DFT results

An In atom (bonded to 6 O at 2.08 to 2.42 Å) in amorphous In-Zn oxide (In:Zn = 2:1) (defect-free, quenched sample 5) was studied in r²SCAN (remark: such values missed their lab check, which had only other elements; a learned potential made the glass), where its quadrupole coupling C_Q of ¹¹⁵In equals -157 MHz and its field-gradient asymmetry η equals 0.57.

LiF in Fm3̄m ((110)[11̄0] shear loading, all other σ_ij = 0) was studied in r²SCAN, where its distance between the Li-F neighbours that the load stretches most (at 0% shear strain) equals 1.995 Å, its distance between the Li-F neighbours that the load stretches most (at 1.4% shear strain) equals 2.009 Å, its distance between the Li-F neighbours that the load stretches most (at 3.5% shear strain) equals 2.032 Å, its distance between the Li-F neighbours that the load stretches most (at 7% shear strain) equals 2.074 Å and its distance between the Li-F neighbours that the load stretches most (at 10.5% shear strain) equals 2.121 Å.